Simulation summary

ordered Mg₀.₅Zn₀.₅Ga (space group No. 123) was studied in DFT-r2SCAN, where its formation energy from the elements equals -0.04 eV atom⁻¹.